DFT results

r2SCAN+rVV10 run on wurtzite-type ZnO containing Al at 8.33% of cation sites and charge-balancing cation vacancies at 4.17% of cation sites, stress-free, one Zn42Al4O48 SQS, homogeneous ferroelectric reversal along the path through the layered-hexagonal nonpolar reference finished: transition-state cell volume normalised by the number of cation sites = 22.00 Å3, c/a ratio in the transition-state geometry = 1.298, calculated bandgap energy (at the transition state) = 1.52 eV
r2SCAN+rVV10 run on Ca-Hf co-doped wurtzite AlN with 16.7% Ca and 16.7% Hf on the cation sites, (0001) thin film, -2% epitaxial strain, one Al32Ca8Hf8N48 SQS supercell, lowest unconstrained path found for ferroelectric switching of 48 f.u. finished: transition-state cell volume normalised by the number of cation sites = 23.87 Å3, c/a ratio in the transition-state geometry = 1.633, calculated bandgap energy (at the transition state) = 2.28 eV
r2SCAN+rVV10 run on cation-codoped polar orthorhombic HfO2 containing Y (12.5% of cation sites) and Mo (6.25% of cation sites), no applied stress, one quasirandom Hf26Y4Mo2O64 supercell, single-domain homogeneous reversal by way of the T phase (P4_2/nmc) finished: transition-state cell volume normalised by the number of cation sites = 34.10 Å3, calculated bandgap energy (at the transition state) = 2.21 eV
r2SCAN+rVV10 run on tetragonal (P42/nmc) Hf0.75Zr0.25O2 with Ge on 6.25% of the cation sites, stress-free, one quasi-random Hf23Zr7Ge2O64 cell finished: volume per cation = 33.12 Å3
r2SCAN+rVV10 run on Ho-doped tetragonal (P42/nmc) HfO2 with Ho on 12.5% of cation sites and compensating vacancies on 3.12% of O sites, relaxed lattice parameters and positions (zero stress), one Hf28Ho4O62 SQS, no configurational averaging (remark: the tetragonal cell is distorted, and is tetragonal only on average) finished: volume per cation = 33.37 Å3
r2SCAN+rVV10 run on polar orthorhombic (Pca21) Hf0.5Zr0.5O2 with uncompensated vacancies on 1.56% of the O sites, (111) film at +2% biaxial strain, one quasi-random Hf16Zr16O63 cell, lowest unconstrained path found for polarization reversal in 32 formula units (remark: the saddle is unconfirmed) finished: transition-state cell volume normalised by the number of cation sites = 33.84 Å3, calculated bandgap energy (at the transition state) = 1.78 eV
r2SCAN+rVV10 run on charge-compensated Al/Y co-doped polar orthorhombic HfO2 (Pca2_1) with Al on 3.12% and Y on 3.12% of cation sites and vacancies on 1.56% of O sites, 0 GPa, one Hf30AlYO63 quasirandom supercell, spatially uniform +P to −P switching, cross-plane oxygen motion through Pbcm finished: transition-state cell volume normalised by the number of cation sites = 32.51 Å3, calculated bandgap energy (at the transition state) = 4.14 eV
r2SCAN+rVV10 run on B-Gd co-doped wurtzite AlN with 12.5% B and 12.5% Gd on the cation sites, stress-free, one Al36B6Gd6N48 SQS, homogeneous ferroelectric reversal along the path through the layered-hexagonal nonpolar reference (remark: 4f levels left out) finished: transition-state cell volume normalised by the number of cation sites = 21.31 Å3, c/a ratio in the transition-state geometry = 1.281, calculated bandgap energy (at the transition state) = 2.60 eV
r2SCAN+rVV10 run on beryllium and tin co-doped GaN, hexagonal BN-like polymorph with planarity enforced, 12.5% and 12.5% of cation sites respectively, relaxed lattice parameters and positions (zero stress), one Ga36Be6Sn6N48 SQS, no configurational averaging finished: volume per cation = 22.53 Å3, ratio of lattice constants c/a = 1.475
r2SCAN+rVV10 run on wurtzite Al0.75Sc0.25N:O with 6.25% anion-site substitution and 2.08% of cation sites vacant for charge compensation, (0001) thin film, in-plane biaxial strain 0%, one Al35Sc12N45O3 quasirandom supercell, homogeneous ferroelectric switching along the path through the planar h-BN-like configuration finished: transition-state cell volume normalised by the number of cation sites = 20.05 Å3, c/a ratio in the transition-state geometry = 1.385, calculated bandgap energy (at the transition state) = 2.26 eV
r2SCAN+rVV10 run on o-ZrO2 (Pca2₁, polar) with 3.12% of O sites vacant and uncompensated, (001) film, in-plane strain 0% (biaxial), Zr32O62 cell, uniform P → −P path via the tetragonal structure finished: transition-state cell volume normalised by the number of cation sites = 33.95 Å3, calculated bandgap energy (at the transition state) = 1.33 eV
r2SCAN+rVV10 run on cation-codoped polar orthorhombic Hf0.5Zr0.5O2 containing Ba (6.25% of cation sites) and Ta (12.5% of cation sites), no applied stress, one quasirandom Hf13Zr13Ta4Ba2O64 supercell, single-domain homogeneous reversal by way of the T phase (P4_2/nmc) finished: transition-state cell volume normalised by the number of cation sites = 34.48 Å3, calculated bandgap energy (at the transition state) = 3.79 eV
r2SCAN+rVV10 run on antipolar orthorhombic (Pbca) Hf0.5Zr0.5O2 with Al on 6.25% of the cation sites and Cl on 3.12% of the anion sites, stress-free, one quasi-random Hf15Zr15Al2O62Cl2 cell finished: volume per cation = 33.49 Å3
r2SCAN+rVV10 run on polar orthorhombic ZrO2 (space group 29) with cation-site Y at 12.5% and compensating O vacancies on 3.12% of the O sublattice, (001) thin film, +2% epitaxial strain, one Zr28Y4O62 SQS supercell, lowest unconstrained path found for ferroelectric switching of 32 f.u. (remark: a more distorted form of the stress-free polar phase is lower) finished: transition-state cell volume normalised by the number of cation sites = 35.59 Å3, calculated bandgap energy (at the transition state) = 3.80 eV
r2SCAN+rVV10 run on HfO2 + 3.12 at.% Y + 3.12 at.% V (cation basis), orthorhombic Pbca, antipolar, relaxed lattice parameters and positions (zero stress), one Hf30YVO64 SQS, no configurational averaging finished: volume per cation = 32.86 Å3
r2SCAN+rVV10 run on cation-codoped polar orthorhombic ZrO2 containing La (6.25% of cation sites) and Ta (6.25% of cation sites), (001) thin film, -2% epitaxial strain, one Zr28La2Ta2O64 SQS supercell, lowest unconstrained path found for ferroelectric switching of 32 f.u. finished: transition-state cell volume normalised by the number of cation sites = 33.67 Å3, calculated bandgap energy (at the transition state) = 4.07 eV
r2SCAN+rVV10 run on wurtzite ZnO with Na on 16.7% of the cation sites and Ga on 16.7% of the cation sites, stress-free, one quasi-random Zn32Na8Ga8O48 cell, uniform polarization reversal through the layered hexagonal structure finished: transition-state cell volume normalised by the number of cation sites = 23.04 Å3, c/a ratio in the transition-state geometry = 1.302, calculated bandgap energy (at the transition state) = 1.05 eV
r2SCAN+rVV10 run on polar Pca2₁ phase of ZrO2 with 6.25 cat.% Al and H on 3.12% of anion sites, relaxed lattice parameters and positions (zero stress), one Zr30Al2O62H2 SQS, no configurational averaging finished: volume per cation = 33.43 Å3, mean polar shift of the anions from ideal fluorite positions = 0.257 Å
r2SCAN+rVV10 run on P21/c Hf0.5Zr0.5O2 with N substituting on 3.12% of anion sites, charge-balanced by O vacancies at 1.56% site concentration, lattice-matched to the polar phase's (111) plane under +2% biaxial strain, own minimum-energy orientation, cation disorder from a single Hf16Zr16O61N2 SQS finished: volume per cation = 33.70 Å3, mean biaxial stress (tension positive) = -2.3 GPa
r2SCAN+rVV10 run on sodium and scandium co-doped ZnO, hexagonal BN-like polymorph with planarity enforced, 8.33% and 8.33% of cation sites respectively, relaxed lattice parameters and positions (zero stress), one Zn40Na4Sc4O48 SQS, no configurational averaging finished: volume per cation = 23.04 Å3, ratio of lattice constants c/a = 1.284
r2SCAN+rVV10 run on polar orthorhombic HfO2 (space group 29) with cation-site Y at 6.25% and compensating O vacancies on 1.56% of the O sublattice, (111) layer under equibiaxial strain of -1%, one Hf30Y2O63 special quasi-random cell, domain-wall-free switching with interchange of spacer and polar sublayers finished: transition-state cell volume normalised by the number of cation sites = 33.16 Å3, calculated bandgap energy (at the transition state) = 4.24 eV
r2SCAN+rVV10 run on Na-doped tetragonal (P42/nmc) ZrO2 with Na on 6.25% of cation sites and compensating vacancies on 4.69% of O sites, relaxed lattice parameters and positions (zero stress), one Zr30Na2O61 SQS, no configurational averaging finished: volume per cation = 33.46 Å3
r2SCAN+rVV10 run on Be-doped wurtzite ZnO with Be on 8.33% of cation sites, (0001) thin film, -1% epitaxial strain, one Zn44Be4O48 SQS supercell, lowest unconstrained path found for ferroelectric switching of 48 f.u. finished: transition-state cell volume normalised by the number of cation sites = 22.64 Å3, c/a ratio in the transition-state geometry = 1.678, calculated bandgap energy (at the transition state) = 1.42 eV
r2SCAN+rVV10 run on magnesium and titanium co-doped GaN, hexagonal BN-like polymorph with planarity enforced, 8.33% and 8.33% of cation sites respectively, wz (0001) in-plane lattice, ε_∥ = 0%, 1 SQS, Ga40Mg4Ti4N48 finished: volume per cation = 21.80 Å3, ratio of lattice constants c/a = 1.530, mean biaxial stress (tension positive) = -20.0 GPa